Within r2SCAN+rVV10, C10H24AlN3 (P-1) is found to have a mean electron effective mass of 1.60 m_e. Within r2SCAN meta-GGA, LaMgB3O7 (Cmme, no. 67) is found to have a mean electron effective mass of 3.10 m_e. Na4MgU3N8 (R-3m) was studied in r2SCAN meta-GGA, where its mean electron effective mass equals 4.20 m_e. Within r2SCAN meta-GGA, Ca3C3Se (Cmmm) is found to have a mean electron effective mass of 0.45 m_e. BiFe2SnO6 (P1, no. 1) was studied in r2SCAN+U, where its mean electron effective mass equals 1.10 m_e. Within r2SCAN+rVV10, Cs2Pu2HfSe6 (C2/m, no. 12) is found to have a mean electron effective mass of 12.00 m_e. Within r2SCAN meta-GGA, dipotassium rhodizonate (KC3O3) is found to have a mean electron effective mass of 4.90 m_e. La3AsS5Br2 (Cc, no. 9) was studied in r2SCAN+rVV10, where its mean electron effective mass equals 2.20 m_e. SiNF (Pmn21, no. 31) was studied in r2SCAN+rVV10, where its mean electron effective mass equals 0.60 m_e. RaPH (R3m, no. 160) was studied in r2SCAN+rVV10, where its mean electron effective mass equals 0.48 m_e. Within r2SCAN+rVV10, Ga2TeS4 (I4/m, no. 87) is found to have a mean electron effective mass of 0.42 m_e. Pr3EuAl4O12 (C2, no. 5) was studied in r2SCAN meta-GGA, where its mean electron effective mass equals 11.00 m_e. Within r2SCAN meta-GGA, Rb3CrH6 (Fm-3m, no. 225) is found to have a mean electron effective mass of 0.86 m_e. Within r2SCAN+rVV10, Ca3AlAs3 (Cmce, no. 64) is found to have a mean electron effective mass of 0.57 m_e. Within r2SCAN+U, FeTi(PO4)2 (P21/m) is found to have a mean electron effective mass of 11.00 m_e. Within r2SCAN+rVV10, C10H16O4 (P21, no. 4) is found to have a mean electron effective mass of 6.00 m_e.